Computed values

Q: What does DD-RSH-CAM give for Ag in an interstitial position (Agᵢ) in α-quartz silica in P3₂21, trigonal (remark: a lower state may be missing; this method missed its lab check)?
A: The minimum stable charge state is -1 e.

Task: estimate the HSE06 result for Mo on Ta's site in B-Ta2O5 in C2/c (remark: a charge may not be stable).
Answer: minimum stable charge state -3 e